Calculated properties

1. low-density amorphous InGaZnO₄ (5.24 g/cm³), O atom (neighbours Zn at 1.84 Å (which has 3 O), Ga at 1.86 Å (4 O), Zn at 1.90 Å (4 O); 3.05 Å from the defect) at an O vacancy (charge +2; the missing O was bonded to 2 Ga and 1 Zn; nearest metals Zn at 2.8 Å, Ga at 3.0 Å, Ga at 3.1 Å, Ga at 3.1 Å and Zn at 3.1 Å), 1 eV broadening, energies calibrated against the measured ZnO peak: r2SCAN with half a core hole (remark: such values missed their lab check; a learned potential made the glass; includes a lasting rearrangement of the glass) oxygen K-edge photoabsorption onset (defined by σ reaching 0.25 Mb) 532.23 eV, O K-edge XAS intensity-weighted average energy (IWAE, 528–548 eV) 539.08 eV, O K-edge NEXAFS peak position (1st of 2) 535.2 eV, O K-edge photoabsorption peak location (no. 2 of 2) 543.8 eV